With r2SCAN+rVV10, we obtain for Pbcn W2C(010) on C2/m MgV2O6(001) (remark: this method failed a lab check: work of separation) a W_sep of 2.35 J/m2.

Calculations on β-Al1.25Ga0.75O3/β-AlIn0.25Ga0.75O3 on β-AlIn0.25Ga0.75O3(010) with a dielectric-dependent hybrid with spin–orbit coupling (remark: this method failed a lab check: barrier for holes) yield a VBM of the first layer relative to the second layer of 0.0172 eV.

With r2SCAN+rVV10, we obtain for the tetragonal titanium aluminide (101)/tetragonal tellurium dioxide (110) interface, fit 3 (remark: this method failed a lab check: work of separation) a W_sep of 4.10 J/m2.

Calculations on Fm-3m TaN(100) on I4/mmm Ba2ZrO4(001) with r2SCAN+rVV10 with HSE06 band edges (remark: this method failed a lab check: a barrier's change between two metals on one substrate) yield a ΦBn of 0.155 eV and a ΦBp of 4.45 eV.

Calculations on the cubic zinc selenide (110)/cubic barium stannate (110) heterojunction with r2SCAN+rVV10 with HSE06 band edges yield a VBM of the film relative to the substrate of 2.74 eV and a CBM of the film relative to the substrate of 2.49 eV.

With r2SCAN+rVV10, we obtain for the cubic tantalum nitride (100)/hexagonal tungsten disulfide (0001) interface a minimum distance across the interface d_min of 2.71 angstrom and an interfacial dipole of -1.24 eV.

With r2SCAN+rVV10 with HSE06 band edges, we obtain for the 2D heterostructure bismuth telluride/SiH a CBM of the top layer relative to the bottom layer of -2.36 eV.

Calculations on the tetragonal tin dioxide (100)/tetragonal strontium peroxide (001) interface with r2SCAN+rVV10 yield a W_sep of 0.350 J/m2, a minimum distance across the interface d_min of 2.54 angstrom and an interfacial dipole of 0.966 eV.

Calculations on the fcc gold(100)/C-type holmium oxide (110) interface with r2SCAN+rVV10 (remark: this method failed a lab check: work of separation) yield a W_sep of 1.11 J/m2.

Calculations on the 2D heterostructure tin disulfide/PbBi2Te4 with r2SCAN+rVV10 with HSE06 band edges yield a CBM of the top layer relative to the bottom layer of 0.222 eV.

With r2SCAN+rVV10 with HSE06 band edges, we obtain for Fm-3m Ca(100) on P4/nmm LaCuOS(102) (remark: this method failed a lab check: a barrier's change between two metals on one substrate) a ΦBn of 0.586 eV and a ΦBp of 2.27 eV.

With r2SCAN+rVV10, we obtain for P63/mmc Re(0001) on R-3m Ba3P2O8(0001) (remark: this method failed a lab check: work of separation) a W_sep of 0.713 J/m2.

With r2SCAN+rVV10, we obtain for the tetragonal tin(100)/hexagonal Pt2Ge(11-21) interface a W_sep of 1.93 J/m2, a minimum distance across the interface d_min of 2.65 angstrom and a work function difference (film minus the substrate) of -1.17 eV.

Calculations on the (310) surface of MnCo2Ga8 [Cmmm] with r2SCAN meta-GGA yield a work function Φ of 4.45 eV.

With r2SCAN+rVV10, we obtain for P63/mcm Hf5Ge3(10-10) on P63/mmc Hf(0001) a W_sep of 3.90 J/m2, a minimum distance across the interface d_min of 2.78 angstrom and a work function difference (film minus the substrate) of -0.836 eV.

With r2SCAN+rVV10 with HSE06 band edges, we obtain for monolayer HfSe2 on Ir(111) (remark: the sheet didn't stay whole; this method failed a lab check: a barrier's change between two contacts, against spectra) a ΦBn of 0.552 eV and a ΦBp of 0.584 eV.

Calculations on the bcc sodium(100)/cubic lanthanum antimonide (100) interface with r2SCAN+rVV10 yield a W_sep of 0.561 J/m2, a minimum distance across the interface d_min of 2.96 angstrom and a work function difference (film minus the substrate) of -1.19 eV.

Calculations on the hexagonal hafnium(0001)/cubic carbon(111) interface, fit 3 with r2SCAN+rVV10 yield a minimum distance across the interface d_min of 2.21 angstrom.

With r2SCAN+rVV10 with HSE06 band edges, we obtain for the 2D heterostructure WSi2N4/molybdenum disulfide a CBM of the top layer relative to the bottom layer of 1.19 eV.

With r2SCAN+rVV10 with HSE06 band edges, we obtain for F-43m GaP(110) on Pmc21 InGaN2(100) [wurtzite (11-20)] a VBM of the film relative to the substrate of 0.285 eV and a CBM of the film relative to the substrate of 0.903 eV.

With r2SCAN+rVV10, we obtain for Ru(0001) on PbO(001) (litharge structure) an interfacial separation of 2.59 angstrom.

Calculations on the orthorhombic V2B3(111)/monoclinic zirconia(110) interface with r2SCAN+rVV10 (remark: this method failed a lab check: work of separation) yield a W_sep of 1.70 J/m2.

With r2SCAN+rVV10, we obtain for the body-centered tetragonal indium(101)/tetragonal MnGa(001) interface a W_sep of 2.38 J/m2 and a minimum distance across the interface d_min of 2.75 angstrom.

Calculations on K0.5Na0.5TaO3/LaScO3 on LaScO3(001) with a dielectric-dependent hybrid with spin–orbit coupling yield a VBM of the first layer relative to the second layer of 0.0382 eV, a theoretical Eg(first layer) of 3.72 eV and a theoretical Eg(second layer) of 6.17 eV.

With r2SCAN+rVV10, we obtain for the rhombohedral chromium triiodide (0001)/hexagonal tungsten diselenide (0001) interface a W_sep of 0.278 J/m2, a minimum distance across the interface d_min of 3.79 angstrom and an interfacial dipole of -0.0321 eV.

Calculations on Ba on CdS(000-1) with r2SCAN meta-GGA yield an interfacial energy of -4.83 J/m2.

With r2SCAN+rVV10, we obtain for the rock-salt magnesium oxide (100)/rhombohedral germanium telluride (11-20) interface a W_sep of 0.364 J/m2, a minimum distance across the interface d_min of 3.21 angstrom and an interfacial dipole of -0.0602 eV.

With r2SCAN+rVV10, we obtain for the tetragonal Ba4As2O(001)/cubic YAG(100) interface a W_sep of 1.52 J/m2, a minimum distance across the interface d_min of 2.43 angstrom and an interfacial dipole of -0.570 eV.

Calculations on P42/nmc HfO2(100) on P-3m1 La2O3(0001) with r2SCAN+rVV10 yield a W_sep of 2.02 J/m2, a minimum distance across the interface d_min of 2.09 angstrom and an interfacial dipole of 0.393 eV.

With r2SCAN+rVV10, we obtain for P2/c LuTaO4(010) on P63/mmc MoSe2(0001) a W_sep of 0.282 J/m2, a minimum distance across the interface d_min of 3.08 angstrom and an interfacial dipole of -0.0276 eV.

Calculations on the hexagonal Ti2AlC(0001)/orthorhombic scandium monosilicide (111) interface with r2SCAN+rVV10 yield a W_sep of 3.46 J/m2, a minimum distance across the interface d_min of 2.56 angstrom and a work function difference (film minus the substrate) of 0.674 eV.

Calculations on an In0.25Ga0.75As0.125P0.875/AlxGa1−xP (x = 0.3125) heterostructure grown on GaAs0.25P0.75(001) with HSE06 with spin–orbit coupling yield a CBM of the second layer relative to the first layer of -0.208 eV, a VBM of the first layer relative to the second layer of 0.334 eV, a theoretical Eg(first layer) of 2.01 eV and a theoretical Eg(second layer) of 2.14 eV.